DFT results

CdZnSSe in No. 187 (in the GeZnSSe lattice) was studied in rev-vdW-DF2, where its ⟨dNN⟩ equals 2.359 Å and its mean distance d_avg of the 3 nearest atoms from the Cd site equals 2.399 Å.
Within r²SCAN, rock-salt yttrium monoselenide in No. 225 (biaxially strained by +2.4% in the (001) plane, cell otherwise fixed) is found to have a ⟨dNN⟩ of 2.880 Å, a shortest Y nearest-neighbour distance of 2.880 Å and a longest Y–neighbour distance in the first coordination sphere of 2.949 Å.
Within DFT-LDA, SnHf3O8 in P3m1 (+1.5% biaxial strain in the (0001) plane, other dimensions held) is found to have a ⟨dNN⟩ of 1.935 Å, a shortest Sn nearest-neighbour distance of 1.938 Å and a longest Sn–neighbour distance in the first coordination sphere of 1.942 Å.
α-beryllium oxide (uniaxial ε_[0001] = +1.6%, ε⊥ = 0) was studied in GGA-PBEsol, where its ⟨dNN⟩ equals 1.651 Å, its shortest O nearest-neighbour distance equals 1.651 Å and its longest O–neighbour distance in the first coordination sphere equals 1.674 Å.
InPN₂ in No. 156 (in the InBN₂ lattice) was studied in GGA-PBEsol, where its ⟨dNN⟩ equals 1.771 Å and its mean distance between the P site and its first-shell neighbors equals 1.609 Å.
Co₂PdSi₆ in No. 164 (in the Co₂NiSi₆ lattice) was studied in GGA-PBEsol, where its ⟨dNN⟩ equals 2.244 Å and its mean distance d_avg of the 8 nearest atoms from the Pd site equals 2.399 Å.
Within PBE+D3(BJ), ScGa₂P₂As in No. 187 (in the ScIn₂P₂As lattice) is found to have a ⟨dNN⟩ of 2.565 Å and a mean distance d_avg of the 4 nearest atoms from the Ga site of 2.581 Å.
Within PBE+D3(BJ), W₃MoS₈ in No. 25 (biaxially strained by -1.5% in the (010) plane, cell otherwise fixed) is found to have a ⟨dNN⟩ of 2.395 Å, a shortest W nearest-neighbour distance of 2.391 Å and a longest W–neighbour distance in the first coordination sphere of 2.398 Å.